Computed values

formula & symmetry & system & theory & remark & highest zone-center phonon [cm⁻¹] \\
\hline
Sc3GaO & Pm-3m & - & r²SCAN & without LO-TO splitting & 522 \\
K2GaAlO4 & I-4 & - & r²SCAN & without LO-TO splitting & 823 \\
K6Cd3O & C2/m & - & DFT-LDA & without LO-TO splitting & 299 \\
Ga3P2As & I-4m2 & -3% biaxial strain in the (001) plane, other dimensions held & GGA-PBEsol & without LO-TO splitting & 391 \\
arsenopyrite-type IrN2 & - & -0.75% uniaxial strain along [100] & B3LYP+SOC & without LO-TO splitting & 917 \\
SrPdPt2O6 & Cmmm & +1.5% biaxial strain in the (100) plane & HSE & without LO-TO splitting & 718 \\
Ca2VN3 & C2/c & - & PET-OMat-S+D3(BJ) (machine-learned potential) & without LO-TO splitting & 757 \\
Pb8SSe6Te & Cmmm & - & r²SCAN & without LO-TO splitting & 172 \\
Cs2ZrF6 & P-3m1 & - & GGA-PBEsol & without LO-TO splitting & 562 \\
MnGa & P2_13 & - & MACE-MPA-0 (machine-learned potential) & without LO-TO splitting & 230 \\
WC-type ZrS & - & +2% biaxial strain in the (10-10) plane, other dimensions held & PET-OMAD-S (machine-learned potential) & without LO-TO splitting & 310 \\
Ir2AgAuSn8 & I4/mmm & +2.25% shear strain between [001] and [100] & GGA-PBEsol & without LO-TO splitting & 169 \\
GaAl4AsSb4 & R3m & - & r²SCAN & without LO-TO splitting & 358 \\
PbMg2ZnSe4 & Pm & - & r²SCAN & without LO-TO splitting & 288 \\
MoW2N6 & C222 & at 1.5 GPa & r2SCAN+D3(BJ) & without LO-TO splitting & 1213 \\
TiNb2Mn3 & P4/mmm & -1% uniaxial strain along [100] & r²SCAN & without LO-TO splitting & 311 \\
Y3Hg2Ga & P4/mmm & on the lattice of Y3Au2Ga & r²SCAN & without LO-TO splitting & 171 \\
InSnCrF6 & P3 & - & rVV10 & without LO-TO splitting & 504 \\
Hg4CdS3Se2 & I4mm & - & GGA-PBEsol & without LO-TO splitting & 241 \\
MnFe2Ru & I4/mmm & - & GGA-PBEsol & without LO-TO splitting & 240 \\
L12 CrPd3 & - & +4.5% shear strain between [110] and [001] & GGA-PBEsol & not the ground state; without LO-TO splitting & 246 \\
Pb2Ge2STe3 & R3m & +2.4% biaxial strain in the (0001) plane & r²SCAN & without LO-TO splitting & 194 \\
CaLiLuIn & F-43m & - & HSE & without LO-TO splitting & 267 \\
MgPtPdSi & F-43m & - & HSE & without LO-TO splitting & 311 \\